DFT results

| Crystal | Case | Method | Remark | Result |
|---|---|---|---|---|
| amorphous HfO2 (6.7 F nm⁻²) | etch step *HfF4 + HF(g) → *HfF4-F + H (on 1 O), where F is shared with Hf (HF splitting its H-F bond), site with one Hf atom initially bonded to three O (1.96, 2.03, 2.03 Å) and four F (2.16, 2.18, 2.25, 2.43 Å), 1.19 nm² surface cell | r2SCAN+rVV10 | one patch of a glass that a learned potential made; one site of one small amorphous model; other bonds change too; the product isn't quite the equation's; the surface is metastable, as it has a lower form | zero-point correction to the reaction energy (from the separated reactants to the product) 0.12 eV |
| otherwise chlorine-terminated Ge(001) 2x1 surface | reaction I* + H* → HI(g) (recombinative desorption) at the two atoms of one dimer (Ge-I and Ge-H), in-plane supercell area 2.56 nm² | r2SCAN+rVV10 | - | zero-point correction to the reaction energy (to the separated products) -0.09 eV |
| otherwise clean Si0.5Ge0.5(001)-(2×1) coherently strained to Si (−2.0% strain) | reaction In(CH3)2* → InCH3* + CH3* (decomposition of an adsorbed fragment; the group's CH3 moves to a surface Si atom that is three or more bonds from its site, and its In atom bonds to a surface Si atom that is two bonds from its site) at the two atoms of one dimer (Si-In(CH3)2 and Si-CH3), in-plane supercell area 2.36 nm² | r2SCAN+rVV10 | a state with two lone dangling bonds may have a lower, spin-polarized form; one random arrangement of the alloy; the initial surface has a lower form | zero-point correction to the reaction energy 0.05 eV |